Simulation summary

Cd6S2Te3Se (P1) by DFT (PBEsol) -> cell volume per atom 30 Å³/atom
tetragonal ordered In0.25Ga0.25Al0.5Sb (P-4m2, #115), at 2 GPa by r2SCAN meta-GGA -> cell volume per atom 30 Å³/atom
tetragonal Ga2AlBN4 (P-42m, #111) by r2SCAN meta-GGA -> cell volume per atom 10 Å³/atom
tetragonal ScRuPtSn intermetallic (I-4m2, #119) by r²SCAN+rVV10 -> cell volume per atom 17 Å³/atom
triclinic CaAuF5 (calcium gold fluoride) (P-1, #2), -1% biaxial strain in the (001) plane by DFT (PBEsol) -> cell volume per atom 17 Å³/atom
triclinic Sn3Pb5O12 (tin lead oxide) (P1, #1) by DFT (PBEsol) -> cell volume per atom 15 Å³/atom
orthorhombic Mg5CdTe3Se3 (Pmm2, #25) by PET-OMat-S (machine-learned potential) -> cell volume per atom 24 Å³/atom
monoclinic Ba2SrIn2As2P2 (Cm, #8) by DFT (PBEsol) -> cell volume per atom 28 Å³/atom
cubic WAgNi4 intermetallic (F-43m, #216) by HSE06 hybrid DFT -> cell volume per atom 12 Å³/atom
tetragonal LuMgNO (P4/mmm, #123), +2% biaxial strain in the (110) plane by PET-OMAD-S (machine-learned potential) -> cell volume per atom 12 Å³/atom
CaAuAs (P-6m2) by optB88-vdW -> cell volume per atom 23 Å³/atom
monoclinic SiSSe (Cc, #9) by PBE0 -> cell volume per atom 25 Å³/atom